Calculated properties

Crystal; Space group; Method; Result
C₄₂H₁₈F₈O₄; P1̄; r2SCAN+rVV10; "conduction-band effective mass 13° off the ac-plane normal 4.1 m₀; electron effective mass m_e* at 18° to [101] 7.0 m₀; electron effective mass m_e* at 14° to [101̄] 22 m₀"
Y₂MgMnO₆; P2₁/c; r2SCAN+U; "conduction-band effective mass along b 2.0 m₀; m_e* (5° from [100]) 4.4 m₀; electron mass 5° off the ab-plane normal 5.0 m₀"
Pr5O4(TeO3)2Br3; C2/m; r²SCAN; "conduction-band effective mass along b 0.53 m₀; effective electron mass along c* 1.1 m₀; effective mass of electrons along the crystallographic a axis 36 m₀"
BaCdBiF; P4/nmm; r2SCAN+rVV10; "ab-plane effective electron mass 0.13 m₀; electron effective mass along [001] 3.3 m₀"
Tl₃Mn₂PaTe₆; C2/m; r2SCAN+rVV10; electron effective mass m_e* at 17° to [101̄] 48 m₀
Rb₃Li₂NpCl₉; P3̄m1; r2SCAN+rVV10; "ab-plane effective electron mass 5.5 m₀; electron effective mass along [001] 30 m₀"
CaMn₂Sb₂; P3̄m1; r2SCAN+rVV10; "ab-plane effective electron mass 0.77 m₀; electron effective mass along [001] 1.3 m₀"
C13H8Cu2N3O4; Cc; r2SCAN+rVV10; effective mass of electrons along the crystallographic a axis 24 m₀
Cs₃K₂AgSb₂; R3̄m; r2SCAN+rVV10; "ab-plane effective electron mass 0.25 m₀; electron effective mass along [001] 0.20 m₀"
Cs2(NO2)(NO3); Ima2; r²SCAN; "electron effective mass along [001] 6.3 m₀; effective mass of electrons along the crystallographic a axis 15 m₀; conduction-band effective mass along b 22 m₀"
VOF; P2₁; r2SCAN+U; "conduction-band effective mass 17° off the bc-plane normal 4.1 m₀; conduction-band effective mass along b 4.6 m₀; electron effective mass m_e* at 17° from c 7.7 m₀"
MnP₃O₉; Cc; r2SCAN+U; electron mass 13° off the ab-plane normal 18 m₀
La₂PH₃; P3̄m1; r²SCAN; "ab-plane effective electron mass 0.39 m₀; electron effective mass along [001] 0.31 m₀"
C₄H₁₄B₅NO₁₁; P1̄; r2SCAN+rVV10; "electron effective mass m_e* at 19° to [101̄] 0.77 m₀; electron effective mass m_e* at 24° to [11̄1] 0.82 m₀; electron effective mass at 10° from the b axis 1.3 m₀"
K₂ZnSn; Cmcm; r²SCAN; "electron effective mass along [001] 0.49 m₀; effective mass of electrons along the crystallographic a axis 0.83 m₀; conduction-band effective mass along b 2.1 m₀"
AgPdO₂; C2/m; r²SCAN; "m_e* (16° from [100]) 0.31 m₀; electron mass 16° off the ab-plane normal 0.63 m₀; conduction-band effective mass along b 0.81 m₀"